First-principles data

* La4Te3Zn (space group Pm-3m, cubic): r2SCAN+rVV10 V/N 33 Å³ per atom
* Ac3IrMg (space group Cmcm, orthorhombic): r2SCAN+rVV10 net spin moment 0.0 μ_B/atom
* BaCa2O7Ru2(001) slab (space group Cmc2_1, orthorhombic): r²SCAN specific surface energy 1.1 J/m2
* Cu3TaSe2S2 (space group Cmm2): DD-r2SCANH with spin-orbit coupling DD-r²SCANH E_g(min. direct) − E_g(fundamental) 0.54 eV
* CsHf3In8Sc9Se24 (space group R-3m, rhombohedral): r2SCAN+rVV10 net spin moment 0.0 μ_B/atom
* C6Hf6Sn4Ta3 (space group P-3m1, trigonal): r²SCAN bulk modulus K 157 GPa
* FKO3W (space group P2_1/m, monoclinic): an optimally tuned hybrid (PBE-based, with a spin-orbit correction) excess of the minimum direct energy gap over E_g as predicted by the optimally tuned hybrid 0.00 eV
* AlNd2Rh2(111) slab (space group Fdd2, orthorhombic): RPBE nitrogen adsorption energy calculated with the RPBE functional -1.01 eV
* o-HfO2 (space group Pca2_1, orthorhombic): r²SCAN ρ 10.47 g/cm³, ΔE vs. competing phases 20 meV/atom, energy of cohesion 7.80 eV atom⁻¹; vs experiment: HfO2 (monoclinic, P21/c): cohesive energy = 7.81 eV per atom (atomization enthalpy at 298 K, thermochemical cycle); HfO2 (phase not stated): density = 10.01 g/cm³
* Al7AuCu16In8S32 (space group P-4, tetragonal): r2SCANh calculated energy band gap 0.0 eV
* Ti3GeSi5 (space group C2): r²SCAN V/N 14 Å³ per atom
* Hg4Hf5N4 (space group R-3m): r²SCAN shear modulus G 34 GPa, elastic modulus 93 GPa